crystal; symmetry; system; theory; remark; result
GaY8Ge3Te4; R-3m; Sn_{Ge} center, 1 in 6; MACE-MPA-0 (machine-learned potential); -; energy of substitution 0.6 eV
ZnFe2Ba3O9; P-3m1; -; vdW-DF2; -; calculated energy gap 0.0 eV
anticotunnite Li2O (001); -; 8.7 Å film; rev-vdW-DF2; doubtful: it includes the strain energy of another functional's geometry; surface energy per unit area 0.8 J/m2
LiBrF4; I-4; Br_{i}× center, 48-atom cell; r2SCAN; -; displacement d_max of the most displaced host atom 0.532 Å
Hf3Se (110); I-4; 15.3 Å film; HSE06; -; near-Fermi-level density of states (DOS, window half-width ≈ 0.2 eV) 0.599 states/eV per atom
InPt2Gd; -; (10-10) slab, about 8 Å thick; PBEsol; -; work function 3.9 eV
Si2GeSn; R-3m; P_{Si} center (next to 1 Si and 3 Sn), 1 in 16; HSE06; -; near-Fermi-level density of states (DOS, window half-width ≈ 0.4 eV) 0.166 states/eV per atom
Nb4Ni; Fmmm; (010) surface, 6.4 Å film; SOGGA; doubtful: it includes the strain energy of another functional's geometry; surface energy per unit area 2.6 J/m2
C15 TiCo2; Fd-3m; Nb substituting for Ti, 1 in 8; r2SCAN; -; "lattice parameter a 6.591 Å; mean dopant–neighbour distance over the 16 closest atoms 2.773 Å; volumetric strain based on volume per atom 0.566 %"
La4InGa2; R-3m; (10-11) surface, 4.5 Å film; mBEEF; -; near-Fermi-level density of states (DOS, window half-width ≈ 0.2 eV) 1.253 states/eV per atom
Li4SiGeS6; Cm; -; PET-MAD-S 1.6 (machine-learned potential); -; E_form -1.1 eV atom⁻¹
Lu2Ba2O5; P4/mmm; Zr_{Lu} center, 1 in 8; HSE06; -; "calculated width of the largest electronic gap close to E_F 2.493 eV; calculated energy of the lowest unoccupied state relative to the highest occupied state 0.644 eV; net magnetic moment of the simulation cell (spin only) 1 μB; largest atomic spin magnetic moment 0.053 μB"
AgBC4N4; P-43m; -; r2SCAN; doubtful; orientationally averaged effective hole mass (harmonic average) 4.626 m_0
SnGaNi; F-43m; -; r²SCAN+rVV10; -; near-Fermi-level density of states (DOS, window half-width ≈ 0.4 eV) 0.321 states/eV per atom
TaAsO5; P4/n; -; r2SCAN; -; E_form -2.2 eV atom⁻¹
CoAuO2 (11-20); R-3m; 7.2 Å film; HSE06; -; calculated energy gap 0.6 eV